Calculated properties

* amorphous SiO₂ capped with amorphous HfO₂, interstitial H (charge -1; 5.2 Å into the amorphous HfO2 from the interface; nearest its centre are H at 0.0 Å, Hf at 2.0 Å and Hf at 2.1 Å) in a stack: PBEsol on HSE06 geometries (remark: atoms' shifts narrowly missed their lab check; one small model of the interface; includes a wider rearrangement of the stack) initial-state O 1s binding-energy shift caused by the defect (one atom 2.4 Å from the defect's centre) -0.32 eV, initial-state O 1s binding-energy shift caused by the defect (one atom 2.5 Å from the defect's centre) 0.07 eV, initial-state O 1s binding-energy shift caused by the defect (one atom 3.1 Å from the defect's centre, the lower in value of 2 sorts there) -0.43 eV, initial-state O 1s binding-energy shift caused by the defect (one atom 3.1 Å from the defect's centre, the higher in value of 2 sorts there) -0.02 eV, initial-state Hf 4f binding-energy shift caused by the defect (one atom 3.1 Å from the defect's centre) -0.44 eV, initial-state O 1s binding-energy shift caused by the defect (one atom 3.2 Å from the defect's centre) -0.13 eV
* a-InZnO (In:Zn = 1:3), Zn atom (bonded to 4 O; 3.90 Å from the defect) (the higher in coupling of 2 such) at an O vacancy with one H 3.5 Å away (charge -1; as H on metal; the missing O was bonded to 1 In and 3 Zn; the metals nearest to the vacant site are Zn at 1.5 Å, Zn at 2.0 Å, Zn at 2.1 Å, In at 2.1 Å and In at 3.5 Å): HSE06 on r2SCAN geometries (remark: such values missed their lab check; a learned potential made the glass; it may ionize in a larger cell; metals trap two of the electrons, and in HSE06 such forms are almost never as stable as charge +1) quadrupole coupling C_Q of ⁶⁷Zn 20.7 MHz